First-principles data

| Crystal | System | Theory | Remark | Result |
|---|---|---|---|---|
| GaAs (space group F-43m) doped with 8.1×10²⁰ cm⁻³ Ge occupying 3.7% of the As sublattice | periodic neutral impurities, r2SCAN lattice of the undoped host, spin-orbit coupling neglected | TASK on r2SCAN geometries | not checked against measurements | p/N<sub>A</sub> 1 |
| Si (Fd-3m) with Al on 3.12% of the Si sites (1.5×10²¹ cm⁻³) | periodic array of neutral dopants, at the undoped r2SCAN lattice, no spin-orbit coupling | DFT-r2SCAN | not checked against measurements | p/N<sub>A</sub> 1 |
| Nb-doped 2H-MoS<sub>2</sub> (P63/mmc) with 2% of Mo sites substituted (3.7×10²⁰ cm⁻³) | bulk layered compound, periodic impurities in the neutral charge state, lattice vectors from r2SCAN+rVV10 before doping, SOC off | TASK on r2SCAN+rVV10 geometries | not checked against measurements | p/N<sub>A</sub> 1 |
| Si3Ge (P-4m2) with Ga on 12.5% of the Ge sites (1.5×10²¹ cm⁻³) | ordered alloy, periodic array of neutral dopants, at the undoped r2SCAN lattice, no spin-orbit coupling | LAK on r2SCAN geometries | not checked against measurements | p/N<sub>A</sub> 1 |
| Ga-site-doped GaN (P63mc, [Mg]/([Mg]+[Ga]) = 6.25%, N_Mg = 2.7×10²¹ cm⁻³) | periodic neutral impurities, r2SCAN lattice of the undoped host, spin-orbit coupling neglected | TASK on r2SCAN geometries | not checked against measurements | p/N<sub>A</sub> 1 |
| GaAs (space group F-43m) doped with 8.1×10²⁰ cm⁻³ Mg occupying 3.7% of the Ga sublattice | periodic neutral impurities, r2SCAN lattice of the undoped host, spin-orbit coupling neglected | HSE06 on r2SCAN geometries | not checked against measurements | p/N<sub>A</sub> 1; theoretical E<sub>g</sub> (undoped host) 1.318 eV |
| GaAs (space group F-43m) doped with 8.1×10²⁰ cm⁻³ C occupying 3.7% of the As sublattice | periodic neutral impurities, r2SCAN lattice of the undoped host, spin-orbit coupling neglected | LAK on r2SCAN geometries | not checked against measurements | p/N<sub>A</sub> 1 |
| Si (Fd-3m) with Ga on 0.781% of the Si sites (3.9×10²⁰ cm⁻³) | periodic array of neutral dopants, at the undoped r2SCAN lattice, no spin-orbit coupling | TASK on r2SCAN geometries | not checked against measurements | p/N<sub>A</sub> 1 |